We ran WC on Cr2RuIr5 (I4/mmm) (remark: doubtful: it includes the strain energy of another functional's geometry) and found that its energy of mixing from CrIr3 and CrRu3 in the Pm-3m structure is -16.00 meV/atom. When Cr2Ru3Ir3 (Fmmm, #69) is calculated with PET-OMat-S (machine-learned potential) (remark: doubtful: the cell and its end members may not have kept one structure), the energy of mixing from CrIr3 and CrRu3 in the Pm-3m structure is -29.96 meV/atom.